Calculated properties

amorphous Al₂O₃ with 7.2 OH/nm², reaction C2H5O* + H* → EtOH at a full inhibitor layer of ethanol (bound by EtOH + OH* → C2H5O* + H2O; 5.4 per nm²), in-plane cell area 1.11 nm²
functional: transition-state theory on ωB97M-V//r2SCAN+rVV10
remark: r2SCAN+rVV10 missed its lab check on layers' densities and losses; one patch of a glass that a learned potential made; the loss may only thin the layer; the slab has a lower form
log10 of the net rate per site in s⁻¹ at 150 °C, for this reaction in the absence of competing ones: 7.3
log10 of the net rate per site in s⁻¹ at 250 °C, for this reaction in the absence of competing ones: 9.1
log10 of the net rate per site in s⁻¹ at 350 °C, for this reaction in the absence of competing ones: 10.1
log10 of the net rate per site in s⁻¹ at 450 °C, for this reaction in the absence of competing ones: 10.6

sinoite (disilicon dinitride oxide), silicon-site boron neighboring hydrogen at an interstitial site, charge 0, C1 symmetry, local vibrational mode: the 2nd highest of 2, in a phonon gap
functional: RPBE at r2SCAN's lattice
remark: its lab check passed, but had no case like this
harmonic wavenumber: 840 cm^-1

a-InGaZnO₄ at a low density of 5.24 g/cm³, O atom (neighbours Ga at 1.84 Å (which has 4 O), Ga at 1.88 Å (4 O), In at 2.24 Å (6 O); 3.07 Å from the defect) at an O vacancy holding one H (charge -1; as H on metal; the missing O was bonded to 1 In and 2 Zn; nearest metals Zn at 1.9 Å, In at 2.4 Å, Zn at 2.8 Å, Ga at 3.2 Å and Ga at 3.4 Å)
functional: LAK ΔSCF on r2SCAN geometries
remark: not checked against measurements; a learned potential made the glass; metals trap two of the electrons, and in HSE06 such forms are almost never as stable as charge +1; without the cell's charged background, about 0.2 eV higher per unit of positive charge
ΔBE(O 1s) relative to the O mean in the defect-free film: 0.37 eV

MeOH adsorbed on bare monoclinic HfO2(001), 0.95 intact molecules per nm²
functional: ωB97M-V//r2SCAN+rVV10
remark: the surface is metastable, as it has a lower form; at best metastable, as a reacted form is lower in r2SCAN+rVV10
adsorption energy, negative when adsorption is favourable: -1.79 eV

cubic W (tungsten) (Im-3m), Se_W at the (112) CTB
functional: RPBE on r2SCAN geometries
remark: not checked against measurements
segregation energy at the site closest to the fault plane (negative = bound): -0.182 eV
minimum segregation energy among sites near the fault, negative if attractive: -0.527 eV

V_O near the Al₂O₃/4H-SiC(0001) interface, 1.8 Å deep in a-Al₂O₃ on C-face 4H-SiC (000-1), interface 2, 3 Al neighbours
functional: hybrid DFT (HSE06)
remark: one site in one model; the glass itself may hold the carrier; includes a wider rearrangement of the stack; not converged with the cell's size; a lower structure may be missing; this method missed its lab check; includes rebonding
vertical +2 → +1 trap level referenced to the VBM of 4H-SiC: 3.14 eV
ionic relaxation energy in charge state +1 after a vertical transition from charge state +2: 2.20 eV
ΔQ between the relaxed geometries of charge states +2 and +1: 11.9 amu^½ Å

the gas-phase reaction Ru(C6H6)(dmbd) → Ru(dmbd) + C6H6, dmbd: 2,3-dimethylbutadiene
functional: PBE0-D3(BJ)
remark: not checked against measurements
BDE at 298 K: 295.1 kJ/mol
ΔrS(298 K, 1 bar): 181 J/(mol K)

amorphous SiO₂ with 4.1 OH/nm², reaction O-H* + Ta(NMe2)5 → O-Ta(NMe2)4* + HNMe2 (Ta(NMe2)5 = pentakis(dimethylamido)tantalum) at a full inhibitor layer of (dimethylamino)trimethylsilane (bound by SiMe3(NMe2) + H* → SiC3H9* + C2H7N; 2.8 per nm²), less one molecule per cell,, in-plane cell area 1.45 nm²
functional: HSE06-D3(BJ)//r2SCAN+rVV10
remark: not checked against measurements; one patch of a glass that a learned potential made; the slab has a lower form
apparent activation energy relative to the separated reactants: -0.10 eV
energy barrier with respect to the adsorbed state: 0.70 eV
shift of the transition-state energy by the inhibitor, inhibited less uninhibited surface, each at its best site: 1.15 eV
reaction energy with the products still adsorbed, referenced to the separated reactants: -0.72 eV
ΔE, separated reactants → separated products: -0.49 eV

amorphous Si₃N₄ with 4.3 NH₂ and 4.3 NH per 100 Å² of surface, MoO2Cl2 adsorbed on a full inhibitor layer of acetic acid (bound by AcOH + NH2* → C2H3O2* + NH3; 4.3 per nm²), in-plane cell area 1.16 nm²
functional: HSE06-D3(BJ)//r2SCAN+rVV10
remark: not checked against measurements; one patch of a glass that a learned potential made; the slab has a lower form
energy change on adsorption of the intact molecule (negative if bound): -1.12 eV

bare Al(111) surface, C atom (in C8H10O2Ru; bonded to 3 C and Ru; one of 2 alike) of the adsorbed product of the step Ru(dmbd)(CO)3 → Ru(dmbd)(CO)2* + CO* (dmbd = 2,3-dimethylbutadiene), surface coverage 0.91 nm⁻²
functional: r2SCAN on r2SCAN+rVV10 geometries
remark: the product may have lower forms
Bader effective charge of carbon in the ground state: -0.10 e
Bader charge on core-ionised C, counting the hole's positive charge: -1.21 e
increase in the adsorbate's Bader electron population with the core hole (an overestimate of the charge transfer): 0.80

AlN(0001) with 3/4 ML NH₂ and 1/4 ML NH₃ on the top-layer Al atoms, tricarbonyl(cycloheptatriene)molybdenum adsorbed, in-plane cell area 1.00 nm²
functional: rev-vdW-DF2//r2SCAN+rVV10
remark: not checked against measurements; the polar slab has an unscreened field
energy change on adsorption of the intact molecule (negative if bound): -0.60 eV

a-In–Ga–Zn–O with cation ratio In:Ga:Zn = 4:1:1, In atom (bonded to 5 O at 2.07 to 2.37 Å), pristine, quenched model 2
functional: LAK on r2SCAN geometries
remark: such values missed their lab check, which had only other elements; a learned potential made the glass
quadrupole coupling constant C_Q of ¹¹⁵In: 233 MHz

oxygen interstitial close to the amorphous HfO₂/amorphous In₃GaZn₂O₈ interface, interface 1, depth 2.8 Å into a-HfO₂, CN(Hf) = 3 and CN(O) = 1 for charge +2, CN(Hf) = 3 for charge -2
functional: HISS
remark: one site in one model; a metastable level in HSE06; the glass itself may hold the carrier; the defect moves or rebonds away from this site; a charge may be bound only by the small cell; the same calculation in HSE06 missed its lab check
Fermi level above the amorphous In₃GaZn₂O₈ VBM at which charge states +2 and +1 have equal formation energy: 0.27 eV

pristine Ru(0001), bis(ethylcyclopentadienyl)ruthenium adsorbed on a full inhibitor layer of methanethiol (bound by MeSH → CH3S* + ½ H2; 6.3 per nm²), less one molecule per cell,, in-plane cell area 1.57 nm²
functional: optB88-vdW//r2SCAN+rVV10
remark: not checked against measurements
energy change on adsorption of the intact molecule (negative if bound): -0.93 eV

the reaction N2* → 2 N* on Ru/Si-terminated CsCl-type RuSi(110)
functional: optB88-vdW//rev-vdW-DF2
remark: not checked against measurements
ΔE_rxn (species adsorbed separately): 0.34 eV

bond cleavage in Ta(NH₂)Br* yielding Ta(NH₂)* + Br* on ε-TaN(10-11) terminated by N atoms
functional: r2SCAN+rVV10//rev-vdW-DF2
remark: the same calculation in rev-vdW-DF2 missed its lab check
transition-state energy relative to the adsorbed reactant: 0.62 eV